Computed values

| Formula | System | Functional | Remark | Result |
|---|---|---|---|---|
| proton dissociation step [Mo(H<sub>2</sub>O)<sub>6</sub>]^3+ <=> [Mo(OH)(H<sub>2</sub>O)<sub>5</sub>]^2+ + H^+ in water | - | LC-ωPBE-D3(BJ)/SMD//B3LYP-D4 with no outer waters and a literature proton hydration energy | the same calculation in ωB97M-V/SMD missed its lab check; the method's mean absolute error on like measurements is 4.1 log units | pKa at 25 °C 0.4 |
| dissociation of aqueous [CrCl(H<sub>2</sub>O)<sub>5</sub>]²⁺ into [CrCl(OH)(H<sub>2</sub>O)<sub>4</sub>]⁺ and H⁺ | - | r²SCAN-D4/SMD//B3LYP-D4 with no outer waters and a literature proton hydration energy | the same calculation in ωB97M-V/SMD missed its lab check; the method's mean absolute error on like measurements is 4.0 log units | pKa at 25 °C -2.1 |
| acid dissociation [Ru(C<sub>6</sub>H<sub>4</sub>O<sub>2</sub>)(H<sub>2</sub>O)<sub>4</sub>]⁺ ⇌ [Ru(C<sub>6</sub>H<sub>4</sub>O<sub>2</sub>)(OH)(H<sub>2</sub>O)<sub>3</sub>] + H⁺ in water | ligand, in any protonation state: catecholate | LC-ωPBE-D3(BJ)/SMD//B3LYP-D4 with no outer waters and a literature proton hydration energy | the same calculation in ωB97M-V/SMD missed its lab check; the method's mean absolute error on like measurements is 4.1 log units | pKa at 25 °C 3.1 |
| proton dissociation step [Au(H<sub>2</sub>O)<sub>4</sub>]^3+ <=> [Au(OH)(H<sub>2</sub>O)<sub>3</sub>]^2+ + H^+ in water | - | PBE0-D3(BJ)/SMD//B3LYP-D4 with no outer waters and a literature proton hydration energy | the same calculation in ωB97M-V/SMD missed its lab check; the method's mean absolute error on like measurements is 4.1 log units | pKa at 25 °C -17.9 |
| dissociation of aqueous [Ga(NO<sub>3</sub>)(H<sub>2</sub>O)<sub>5</sub>]²⁺ into [Ga(NO<sub>3</sub>)(OH)(H<sub>2</sub>O)<sub>4</sub>]⁺ and H⁺ | ligand, in any protonation state: nitrate | DLPNO-CCSD(T)/CBS//B3LYP-D4 plus ωB97M-V/SMD solvation with no outer waters and a literature proton hydration energy | the same calculation in ωB97M-V/SMD missed its lab check; the method's mean absolute error on like measurements is 4.4 log units | pKa at 25 °C -2.1 |
| the aqueous equilibrium [MoO2(C6H4O2)(OH)(H2O)]⁻ ⇌ [MoO3(C6H4O2)]²⁻ + H2O + H⁺ | ligand, in any protonation state: catecholate | PBE0-D3(BJ)/SMD//B3LYP-D4 with 12 explicit outer waters | the same calculation in ωB97M-V/SMD missed its lab check; the method's mean absolute error on like measurements is 2.2 log units | pKa at 25 °C 3.6 |
| proton dissociation step [In(H<sub>2</sub>O)<sub>6</sub>]^3+ <=> [In(OH)(H<sub>2</sub>O)<sub>5</sub>]^2+ + H^+ in water | - | ωB97M-V/SMD//B3LYP-D4 with 12 explicit outer waters plus a DLPNO-CCSD(T) correction found without them | the same calculation in ωB97M-V/SMD missed its lab check; the method's mean absolute error on like measurements is 1.9 log units | pKa at 25 °C 2.5 |
| [Si(C<sub>2</sub>H<sub>4</sub>NO<sub>2</sub>)(OH)<sub>3</sub>](aq) + H<sub>2</sub>O ⇌ [Si(C<sub>2</sub>H<sub>4</sub>NO<sub>2</sub>)(OH)<sub>4</sub>]⁻(aq) + H⁺(aq) | ligand, in any protonation state: glycinate | DLPNO-CCSD(T)/CBS//B3LYP-D4 plus ωB97M-V/SMD solvation with no outer waters and a literature proton hydration energy | the same calculation in ωB97M-V/SMD missed its lab check; the method's mean absolute error on like measurements is 4.4 log units | pKa at 25 °C 10.8 |
| the aqueous equilibrium [TaO(C2H4NO2)(OH)2(H2O)] ⇌ [TaO(C2H4NO2)(OH)3]⁻ + H⁺ | ligand, in any protonation state: glycinate | r²SCAN-D4/SMD//B3LYP-D4 with 12 explicit outer waters | the same calculation in ωB97M-V/SMD missed its lab check; the method's mean absolute error on like measurements is 2.6 log units | pKa at 25 °C 5.2 |
| [SbCl(OH)<sub>2</sub>](aq) + H<sub>2</sub>O ⇌ [SbCl(OH)<sub>3</sub>]⁻(aq) + H⁺(aq) | - | DLPNO-CCSD(T)/CBS//B3LYP-D4 plus ωB97M-V/SMD solvation with no outer waters and a literature proton hydration energy | the same calculation in ωB97M-V/SMD missed its lab check; the method's mean absolute error on like measurements is 4.4 log units | pKa at 25 °C 6.9 |
| reaction [IrCl(H2O)5]²⁺ ⇌ [IrCl(OH)(H2O)4]⁺ + H⁺ in aqueous solution | - | r²SCAN-D4/SMD//B3LYP-D4 with 12 explicit outer waters | the same calculation in ωB97M-V/SMD missed its lab check; the method's mean absolute error on like measurements is 2.6 log units | pKa at 25 °C 1.3 |
| the aqueous equilibrium [Ce(H2PO4)(H2O)8]³⁺ ⇌ [Ce(H2PO4)(OH)(H2O)6]²⁺ + H2O + H⁺ | ligand, in any protonation state: phosphate | PBE0-D3(BJ)/SMD//B3LYP-D4 with no outer waters and a literature proton hydration energy | the same calculation in ωB97M-V/SMD missed its lab check; the method's mean absolute error on like measurements is 4.1 log units | pKa at 25 °C -6.5 |
| reaction [Hg(NH<sub>3</sub>)(H<sub>2</sub>O)<sub>5</sub>]²⁺ ⇌ [Hg(NH<sub>3</sub>)(OH)(H<sub>2</sub>O)<sub>2</sub>]⁺ + 2 H<sub>2</sub>O + H⁺ in aqueous solution | - | r²SCAN-D4/SMD//B3LYP-D4 with no outer waters and a literature proton hydration energy | the same calculation in ωB97M-V/SMD missed its lab check; the method's mean absolute error on like measurements is 4.0 log units | pKa at 25 °C -3.9 |
| aqueous-phase conversion of [Cu(C<sub>3</sub>H<sub>4</sub>N<sub>2</sub>)(H<sub>2</sub>O)<sub>2</sub>]⁺ to [Cu(C<sub>3</sub>H<sub>4</sub>N<sub>2</sub>)(OH)] with release of H<sub>2</sub>O and H⁺ | ligand, in any protonation state: imidazole | ωB97M-V/C-PCM//B3LYP-D4 with no outer waters and a literature proton hydration energy | the same calculation in ωB97M-V/SMD missed its lab check | pKa at 25 °C 6.1 |
| deprotonation of CH<sub>3</sub>N<sub>4</sub>⁺ to CH<sub>2</sub>N<sub>4</sub> and H⁺ in aqueous solution | ligand, in any protonation state: tetrazolate | DLPNO-CCSD(T)/CBS//B3LYP-D4 plus ωB97M-V/SMD solvation with no outer waters and a literature proton hydration energy | the same calculation in ωB97M-V/SMD missed its lab check; the method's mean absolute error on like measurements is 3.2 log units | pKa at 25 °C -6.8 |
| proton dissociation step [Ir(NH<sub>3</sub>)(H<sub>2</sub>O)<sub>5</sub>]^3+ <=> [Ir(NH<sub>3</sub>)(OH)(H<sub>2</sub>O)<sub>4</sub>]^2+ + H^+ in water | - | LC-ωPBE-D3(BJ)/SMD//B3LYP-D4 with no outer waters and a literature proton hydration energy | the same calculation in ωB97M-V/SMD missed its lab check; the method's mean absolute error on like measurements is 4.1 log units | pKa at 25 °C 0.0 |
| acid dissociation [Mn(OH)<sub>2</sub>(H<sub>2</sub>O)<sub>4</sub>]⁺ ⇌ [Mn(OH)<sub>3</sub>(H<sub>2</sub>O)<sub>3</sub>] + H⁺ in water | - | r²SCAN-D4/SMD//B3LYP-D4 with 12 explicit outer waters | the same calculation in ωB97M-V/SMD missed its lab check; the method's mean absolute error on like measurements is 2.6 log units | pKa at 25 °C 4.0 |
| aqueous equilibrium [Zn(C4H5O6)(H2O)4]⁺ + H2O ⇌ [Zn(C4H4O6)(H2O)5] + H⁺ | ligand, in any protonation state: L-tartrate | ωB97M-V/SMD//B3LYP-D4 with no outer waters and a literature proton hydration energy | this method missed its lab check; the method's mean absolute error on like measurements is 4.1 log units | pKa at 25 °C 0.8; standard Gibbs energy of reaction at 25 °C 4.4 kJ/mol |
| acid dissociation [Pt(OH)<sub>3</sub>(H<sub>2</sub>O)<sub>3</sub>]⁺ ⇌ [Pt(OH)<sub>4</sub>(H<sub>2</sub>O)<sub>2</sub>] + H⁺ in water | - | ωB97M-V/SMD//B3LYP-D4 with 12 explicit outer waters plus a DLPNO-CCSD(T) correction found without them | the same calculation in ωB97M-V/SMD missed its lab check; the method's mean absolute error on like measurements is 1.9 log units | pKa at 25 °C 4.9 |
| the aqueous equilibrium [Cu(NH3)2(H2O)4]²⁺ ⇌ [Cu(NH3)2(OH)(H2O)2]⁺ + H2O + H⁺ | - | ωB97M-V/SMD//B3LYP-D4 with 12 explicit outer waters | this method missed its lab check; the method's mean absolute error on like measurements is 1.6 log units | pKa at 25 °C 7.8; standard Gibbs energy of reaction at 25 °C 44.6 kJ/mol |
| reaction [CeF(H2O)7]³⁺ ⇌ [CeF(OH)(H2O)6]²⁺ + H⁺ in aqueous solution | - | r²SCAN-D4/SMD//B3LYP-D4 with 12 explicit outer waters | the same calculation in ωB97M-V/SMD missed its lab check; the method's mean absolute error on like measurements is 2.6 log units | pKa at 25 °C 0.1 |
| the aqueous equilibrium [CrO2F(OH)] ⇌ [CrO3F]⁻ + H⁺ | - | DLPNO-CCSD(T)/CBS//B3LYP-D4 plus ωB97M-V/SMD solvation with no outer waters and a literature proton hydration energy | the same calculation in ωB97M-V/SMD missed its lab check; the method's mean absolute error on like measurements is 4.4 log units; a large T1 diagnostic | pKa at 25 °C -8.5 |
| dissociation of aqueous [Cu(NH<sub>3</sub>)(H<sub>2</sub>O)<sub>4</sub>]²⁺ into [Cu(NH<sub>3</sub>)(OH)(H<sub>2</sub>O)<sub>3</sub>]⁺ and H⁺ | - | r²SCAN-D4/SMD//B3LYP-D4 with 12 explicit outer waters | the same calculation in ωB97M-V/SMD missed its lab check; the method's mean absolute error on like measurements is 2.6 log units; a structure keeps a stray imaginary mode | pKa at 25 °C 3.3 |
| acid dissociation [Zn(H<sub>3</sub>SiO<sub>4</sub>)(H<sub>2</sub>O)<sub>5</sub>]⁺ ⇌ [Zn(H<sub>3</sub>SiO<sub>4</sub>)(OH)(H<sub>2</sub>O)<sub>4</sub>] + H⁺ in water | ligand, in any protonation state: silicate | LC-ωPBE-D3(BJ)/SMD//B3LYP-D4 with no outer waters and a literature proton hydration energy | the same calculation in ωB97M-V/SMD missed its lab check; the method's mean absolute error on like measurements is 4.1 log units | pKa at 25 °C 11.0 |